Computed values

With PBEsol, we obtain for Cu3AlGa2O6 (space group C2/m) a lowest optical phonon at the zone centre (negative if imaginary) of 87.76 cm⁻¹, a mean electronic relative permittivity of 5.931 and a long-wavelength refractive index (mean over directions) of 2.436.

Calculations on WAuNi2 (space group I-4m2) with EAM (force field) yield an elastic constant C11 of 86.74 GPa, an elastic constant C12 of 232.4 GPa, an elastic constant C13 of 151.8 GPa, an elastic constant C33 of 263.1 GPa and an elastic constant C44 of 50.98 GPa.

With RS-DDH, we obtain for rubidium bisulfide (RbHS) (space group P21/m) (+1.5% biaxial strain in the (010) plane, other dimensions held) a theoretical smallest direct gap of 5.788 eV.

Calculations on ScTiS (space group P4/nmm) with HSE06 yield a magnetic moment of 0.3 μB per atom.

Calculations on Sr2AgCuS4 (space group C2/m) with optB86b-vdW (remark: doubtful: it includes the strain energy of another functional's geometry) yield a formation energy of -1.2 eV per atom.

With r²SCAN, we obtain for TiNb2 (space group Cmcm) a lowest optical phonon at the zone centre (negative if imaginary) of 67.54 cm⁻¹.

Calculations on YNi2Zn (space group P63/mmc) with r²SCAN yield a density of states within about 0.2 eV of the Fermi level of 0.532 states/eV per atom.

With MACE-MPA-0 (machine-learned potential), we obtain for In3AlSb3As (space group Pmm2) a bulk modulus of 44 GPa.

With HSE06, we obtain for RbAgSc2S4 (space group P-6m2) (on the lattice of RbKSc2S4) a theoretical smallest direct gap of 2.942 eV.

Calculations on In2SnSTe2 (space group P3m1) (on the lattice of In2GeSTe2) with SevenNet-0 (machine-learned potential) (remark: without LO-TO splitting) yield a highest zone-center phonon of 161 cm⁻¹.

With PBEsol, we obtain for InGaAl2P2Sb2 (space group P2) a bulk modulus of 63 GPa.

With PET-OMAD-S (machine-learned potential), we obtain for GeSi2 (space group C2/m) (remark: without LO-TO splitting) a highest zone-center phonon of 495 cm⁻¹.